{"compound": "tetragonal GaRh4Sr2Sb3", "space_group": "P-4m2", "method": "r2SCAN meta-GGA", "absorption cross section per unit volume of a small sphere in water from 400 to 700 nm [μm²/μm³]": 28, "absorption cross section per unit volume of a small sphere in water from 700 to 1350 nm [μm²/μm³]": 6.3}
{"compound": "Rb2Cu2ZrSe4", "space_group": "C2/m", "method": "r2SCAN+rVV10", "absorption cross section per unit volume of a small sphere in water from 400 to 700 nm [μm²/μm³]": 12, "absorption cross section per unit volume of a small sphere in water from 700 to 1350 nm [μm²/μm³]": 1.5}
{"compound": "orthorhombic Sc2YS3", "space_group": "Immm", "method": "r2SCAN meta-GGA", "absorption cross section per unit volume of a small sphere in water from 400 to 700 nm [μm²/μm³]": 59, "absorption cross section per unit volume of a small sphere in water from 700 to 1350 nm [μm²/μm³]": 3.6}
{"compound": "rhombohedral PtV2N", "space_group": "R-3m", "method": "r2SCAN meta-GGA", "absorption cross section per unit volume of a small sphere in water from 400 to 700 nm [μm²/μm³]": 13, "absorption cross section per unit volume of a small sphere in water from 700 to 1350 nm [μm²/μm³]": 3.7}